Calculated properties

## BaMnSbF [P4/nmm]
r²SCAN+rVV10 results
NN Ba–F separation: 2.65 Å
NN Mn–Sb separation: 2.75 Å

## zinc blende cadmium telluride, Al–vacancy pair moving on the Cd sublattice, q = -1
CCSD(T) embedded in RPA+ results
remark: this method missed its lab check
energy barrier for migration in three dimensions: 1.66 eV

## Hf2ZrPt4Sb4 [I-42m, tetragonal], Sb vacancy defect, reduced coordinates (0, 0, 0.27), position 4e
r²SCAN with HSE06 band edges results
number of unpaired electrons (q = +1): 0.00
number of unpaired electrons (q = 0): 1
number of unpaired electrons (q = -1): 0.00
number of unpaired electrons (q = -2): 1

## Ca2MnIr3 [R-3m], (01-12) surface, ending in half a plane of MnIr over Ca
r2SCAN results
direction-averaged surface stress (tensile positive): 1.7 N/m